DFT results

We ran r2SCAN+rVV10 on B8 magnesium telluride (remark: without LO-TO splitting) and found that its highest zone-center phonon frequency is 311 cm-1.

When trigonal BaCu2GeS4 (P3_121) is calculated with r²SCAN, the elastic constant (C11) is 107 GPa, the elastic constant (C12) is 38.7 GPa, the elastic constant (C13) is 42.3 GPa, the elastic constant (C33) is 109 GPa, the elastic constant (C44) is 33.9 GPa and the elastic constant (C14) is 0.2 GPa.

We ran r2SCAN+rVV10 on monoclinic Cs2SrCd2Te4 (C2/m) and found that its rms displacement at 298 K (Cd, a) is 0.135 Å, its rms displacement at 298 K (Cd, b) is 0.136 Å, its rms displacement at 298 K (Cd, c) is 0.161 Å, its rms displacement at 298 K (Te, a) is 0.132 Å, its rms displacement at 298 K (Te, b) is 0.126 Å and its rms displacement at 298 K (Te, c) is 0.132 Å.

When orthorhombic C12H8Br2MnN4 (Pnnm) is calculated with r2SCAN+rVV10 and HSE06 (remark: has imaginary modes), the electronic permittivity is 2.82, the refractive index is 1.68, the birefringence is 0.240, the reflectance below the gap is 0.064, the electronic polarisability is 32.2 Å³ per formula unit and the highest polar longitudinal frequency is 3224 cm-1.

We ran r2SCAN+rVV10 on BaCaMnTe3 (Pnma) (at 300 K) and found that its lattice thermal conductivity within one 100 nm grain (a) is 0.66 W/(m K), its lattice thermal conductivity within one 100 nm grain (b) is 0.92 W/(m K) and its lattice thermal conductivity within one 100 nm grain (c) is 0.61 W/(m K).

We ran r2SCAN+rVV10 on monoclinic Al2TeSCl2 (Cm) and found that its nearest neighbours (Al–Cl) is 2.10 Å, its nearest neighbours (Al–S) is 2.33 Å and its nearest neighbours (Al–Te) is 2.60 Å.

We ran r2SCAN+rVV10 on rhombohedral KTbS2 (R-3m) and found that its mean phonon frequency (K) is 131 cm-1, its mean phonon frequency (Tb) is 109 cm-1 and its mean phonon frequency (S) is 224 cm-1.

We ran r2SCAN+rVV10 and r2SCAN on monoclinic ZnSb2F8 (C2/m) and found that its strongest infrared line is 331 cm-1, its strongest infrared line's intensity is 820 km/mol, its total infrared intensity is 3955 km/mol and its highest polar longitudinal frequency is 596 cm-1.

When n-type carriers in monoclinic Ba2GeSe2S2 (P2_1/m) is calculated with r2SCAN + SOC, the Seebeck coefficient at 900 K (doping 1e+18 per cm³) is -638 μV/K, the Seebeck coefficient at 900 K (doping 1e+19 per cm³) is -440 μV/K, the Seebeck coefficient at 900 K (doping 1e+20 per cm³) is -250 μV/K and the Seebeck coefficient at 900 K (doping 1e+21 per cm³) is -95 μV/K.

We ran r2SCAN+rVV10 on trigonal Cs4Au6S5 (P31m) (at 300 K) and found that its cubic forces at classical thermal displacements percent of harmonic is 23, its four phonon percent of heat carrying phonons scattering is 14 and its tunnelling percent of conductivity is 22.

When n-type carriers in rhombohedral Ba4ZrO6 (R-3c) is calculated with HSE06 + SOC (remark: The electrons are so heavy that they may hop rather than move in bands, which the calculation assumes), the Seebeck coefficient at 900 K (doping 1e+18 per cm³) is -812 μV/K, the Seebeck coefficient at 900 K (doping 1e+19 per cm³) is -614 μV/K, the Seebeck coefficient at 900 K (doping 1e+20 per cm³) is -415 μV/K and the Seebeck coefficient at 900 K (doping 1e+21 per cm³) is -213 μV/K.

When ε-VO(PO4) (Cc) is calculated with r²SCAN, the elastic constant (C46) is -8.1 GPa.